Compound  Symmetry  System  Method  Remark  Result  measured
monoclinic gallium(III) sulfide  Cc, No. 9  (010) surface  r2SCAN  on (010), C next to Ga, H to Ga and S  r2SCAN CH₄* dissociation barrier 1.64 eV; r²SCAN barrier height E_b for dissociative chemisorption of gaseous CH₄ 1.499 eV; r²SCAN transition state energy for dissociative chemisorption of CH₄ 1.50 eV  -
Li3Ca2SbO6  C2/m  -  HSE06  -  calculated minimum vertical gap between the valence and conduction bands 5.11 eV; D_calc 3.80 g cm⁻³; energy above the lowest-energy combination of other phases 20 meV atom⁻¹  -
LaMgGa  P-62m  -  HSEsol  -  average vacancy-set energy 2.03 eV  -
Sc₂ZnAl₃Ge₄  Pm, No. 6  -  r2SCAN  -  shear modulus 48 GPa; tensile modulus 120 GPa  -
InAlS3  P61  -  HSE06  -  calculated minimum vertical gap between the valence and conduction bands 3.56 eV; calculated band gap including spin-orbit coupling 3.47 eV; D_calc 3.29 g cm⁻³; energy above the lowest-energy combination of other phases -16 meV atom⁻¹  -
Li₂Ga₂TeS₃  C2, No. 5  -  r²SCAN+rVV10  -  D_calc 3.58 g cm⁻³; energy above the lowest-energy combination of other phases 25 meV atom⁻¹; cohesive energy of the solid 3.68 eV atom⁻¹  -
monoclinic lanthanum tantalate  -  interstitial S  the study of a defect (r²SCAN, against HSE06's band edges)  -  E_f(defect) at E_F = (E_V + E_C)/2 for the most favorable chemical potentials 2.33 eV; interstitial formation energy at mid-gap (elemental reference) 2.33 eV  -
Bi₃Al₅O₁₂  Ia3̄d, No. 230  N-on-O substitution  the study of a defect (r²SCAN, against HSE06's band edges, with one trapped carrier's self-interaction removed)  -  E_f(defect) at E_F = (E_V + E_C)/2 for the most favorable chemical potentials 2.64 eV  -
BaLaMgRuO₆  I4̄, No. 82  -  r2SCAN  -  mean atomic volume 12.7 Å³/atom  -
La₃Zn₉Al₂  Immm, No. 71  -  r²SCAN+rVV10  -  D_calc 6.53 g cm⁻³; energy above the lowest-energy combination of other phases 54 meV atom⁻¹; cohesive energy of the solid 2.89 eV atom⁻¹; N(E_F) 0.51 per eV per atom  -
In2BiTe  R-3m  (10-17) surface  RPBE  relaxed again to a volume 9% larger than its try's  CO adsorption energy (RPBE) -0.01 eV; COOH adsorption energy (RPBE) 0.15 eV; CO adsorption energy minus COOH adsorption energy using the RPBE functional -0.16 eV  -
Be₇NiAl₈Si₈N₂₄  P1, No. 1  -  r2SCAN  -  K_0 219 GPa  -
β-NdIr₂Si₂  -  -  r2SCAN  -  formation enthalpy -1.12 eV atom⁻¹  -
SrMgO2  Pnma  -  HSE06  -  calculated bandgap 5.25 eV  -
AgTe₃  Im3̄m, No. 229  -  r2SCAN  -  D_calc 7.14 g cm⁻³; energy above the lowest-energy combination of other phases 27 meV atom⁻¹; cohesive energy of the solid 2.43 eV atom⁻¹; N(E_F) 0.64 per eV per atom  -
TaCo₂B₂  I4/mmm, No. 139  (114) surface, nonmagnetic calculation  r2SCAN  -  WF 4.58 eV  -
PrNi₄B  P6/mmm, No. 191  (112̄2) surface, nonmagnetic calculation  RPBE  -  surface energy γ 1.48 J/m²  -
FeIr₅  C2/m, No. 12  -  r2SCAN  -  formation enthalpy -0.05 eV atom⁻¹  -
CuHgSeCl  Pbam, No. 55  -  r2SCAN  -  shear modulus 12 GPa; tensile modulus 33 GPa  -
fcc cobalt  -  -  r2SCAN  -  magnetic moment per atom 1.84 Bohr magnetons per atom  saturation moment per atom = 1.7 μB (fcc, approximate value)
YCuTe₂  P2/m, No. 10  -  r²SCAN+rVV10  another defect is cheaper  formation energy of the most stable exchange antisite pair 1.89 eV  -
Ca₂Al₂O₅ (dicalcium aluminate)  Ima2, No. 46  -  HSE06  -  calculated bandgap 5.34 eV  -
Y₁₂Si₅S₂₈  P3, No. 143  neutral S vacancy defect, S-rich  r2SCAN  -  formation energy 2.63 eV  -
Cu₃Be  P4/mmm, No. 123  -  r2SCAN  −1.30 eV on another face  F adsorption energy (r2SCAN) -0.647 eV  -